PBEsol ΔSCF on r2SCAN+rVV10 geometries gives a C atom (bonded to 3 H and C; one of 2 alike) of intact adsorbed iPrOH on Ru(0001)-(2×2) with 0.25 ML of O in hcp sites (adsorbate coverage of 0.99 per nm²) (remark: not checked against measurements; the hole is probably overscreened in this small cell) a core-level C 1s binding-energy shift (relative to C bonded to 3 H and C in gaseous iPrOH, after adding the adsorbate-free surface's work function) of -0.22 eV.
r2SCAN ΔSCF on r2SCAN+rVV10 geometries predicts that a C atom (in C8H14HfNO; bonded to 3 H and O) of the adsorbed product of the step O-Hf(C5H5)(NMe2)2* + MeOH → O-Hf(C5H5)(NMe2)(OMe)* + HNMe2 (earlier: HfCp(NMe2)3 binds at O-H and loses NMe2 as HNMe2) on α-cristobalite SiO2(101) with 4.9 single silanols per nm² (coverage 0.61 per nm²) (remark: not checked against measurements; the product may have lower forms) has a C 1s core-level shift (CLS) with respect to carbon bonded to 3 H and one O in the free methanol molecule of -0.52 eV, an initial-state part of the C 1s shift (relative to C bonded to 3 H and O in gaseous MeOH) of 0.70 eV and a final-state (screening) part of the C 1s shift (relative to C bonded to 3 H and O in gaseous MeOH) of -1.22 eV.